Ga₂SnBr₈ (space group C2/m) / HSE06 hybrid DFT / calculated minimum direct band gap: 3.77 eV
Co₂CrBr₆ (space group Pnnm) / PBE+U / altermagnetic (AM) stabilisation energy ΔE = min(E_non-AM) − min(EAM): 7.0 meV per magnetic atom / average altermagnetic spin splitting: 0.041 eV / maximal altermagnetic spin-splitting energy: 0.36 eV
Cs₂BaSnF₆ (space group R3) / r2SCAN meta-GGA / r2SCAN electronic dielectric constant: 2.53
KNiAsO₄ (space group R-3) / PBEsol+DMFT at 600 K / relative spectral weight of the magnetic ions at the poorer edge of that gap: 0.0 %
Ti₇W (space group Im-3m) / r2SCAN meta-GGA / maximum local moment m_max: 0.88 Bohr magnetons / μ0M: 0.00 T / Fermi-level spin polarization magnitude: 0.0 % / energy advantage of parallel spin alignment over the best alternative arrangement: -11 meV per magnetic atom
NaLiEu₂As₂ (space group Ibam) / r2SCAN meta-GGA / net spin moment: 2.33 μ_B/atom
V2TcO5 (space group C2/c) / r2SCAN+U (remark: the magnetic order is undecided) / maximum local moment m_max: 1.60 Bohr magnetons / μ0M: 0.00 T / energy advantage of parallel spin alignment over the best alternative arrangement: -45 meV per magnetic atom
K₂MnI₄ (space group P2₁/m) / r2SCAN+U+rVV10 / crystal density: 3.70 g/cm3 / decomposition energy ΔEd (compound minus competing phases): 17 meV atom⁻¹
V2O2(OH)3 (space group Cm) / r2SCAN meta-GGA / calculated band gap Eg: 0.74 eV
PtSCl (space group C2/m) / r2SCAN+D4 / crystal density: 6.54 g/cm3
chlorine nitrate (space group Cmc2₁) / rev-vdW-DF2 / crystal density: 1.98 g/cm3 / decomposition energy ΔEd (compound minus competing phases): 33 meV atom⁻¹
La₄Pt₂Cd₂As₅ (space group R-3m) / r2SCAN meta-GGA / atomic volume: 24.7 Å^3/atom